ZnHfN2 (P3m1), start: r²SCAN, carriers: holes by G0W0 from r2SCAN -> hole mass by G0W0, in the lightest direction 0.45 mₑ, hole mass by G0W0, in the heaviest direction 2.13 mₑ, assured density-of-states mass of the holes by G0W0 0.68 mₑ, complexity factor of the holes by G0W0 1.2, assured complexity factor of the holes by G0W0 1.2
ZnBeSe2 (Pmn2_1, no. 31), start: r²SCAN, carriers: holes by G0W0 from r2SCAN -> hole mass by G0W0, in the lightest direction 0.27 mₑ, hole mass by G0W0, in the heaviest direction 2.94 mₑ, assured density-of-states mass of the holes by G0W0 0.72 mₑ, complexity factor of the holes by G0W0 1.3, assured complexity factor of the holes by G0W0 1.3